{"compound": "ZnO(0001) (wurtzite, hydroxylated, 5.6 bridging OH/nm²)", "system": "surface Zn atom (bonded to 4 O; 1.3 Å below the adsorbate-free surface's top heavy atom; one of 3 alike) beside intact adsorbed SiH2I2, surface coverage 0.92 nm⁻²", "method": "r2SCAN ΔSCF on r2SCAN+rVV10 geometries", "remark": "its lab check passed, but had no case like this; the slab has an unscreened polarization field; the slab's own field lowers the top's lines by roughly 0.2 eV against the substrate's; at best metastable, as a reacted form is lower; a bond of the surface opens", "Zn 2p3/2 core-level shift with respect to the substrate line [eV]": 0.58, "Zn 2p3/2 CLS in the initial-state approximation, relative to the substrate peak [eV]": 0.38}
{"compound": "bare rutile TiO2(110)", "system": "Zn atom (in C2H5Zn; bonded to C, and to 2 O of the surface) of the adsorbed product of the step ZnEt2 → ZnEt* + Et*, coverage 0.87 per nm²", "method": "r2SCAN ΔSCF on r2SCAN+rVV10 geometries", "remark": "not checked against measurements; the product may have lower forms", "Zn 2p3/2 BE shift referenced to Zn bonded to 2 C in the free diethylzinc molecule [eV]": -0.70, "initial-state part of the Zn 2p3/2 shift (relative to Zn bonded to 2 C in gaseous ZnEt2) [eV]": 0.59, "final-state (screening) part of the Zn 2p3/2 shift (relative to Zn bonded to 2 C in gaseous ZnEt2) [eV]": -1.29}
{"compound": "amorphous InGaZnO4 with a surface OH density of 6.9 nm⁻²", "system": "surface Zn atom (bonded to 4 O; 2.6 Å below the adsorbate-free surface's top heavy atom) beside the adsorbed product of the step O-Si(OEt)3* + H2O → O-Si(OH)(OEt)2* + EtOH (earlier: Si(OEt)4 binds at O-H and loses OEt as EtOH), surface coverage 0.86 nm⁻²", "method": "PBEsol ΔSCF on r2SCAN+rVV10 geometries", "remark": "its lab check passed, but had no case like this; one small patch, and a learned potential made the glass; the surface is metastable, as it has a lower form; the product may have lower forms", "Zn 2p3/2 core-level shift with respect to the substrate line [eV]": 0.09}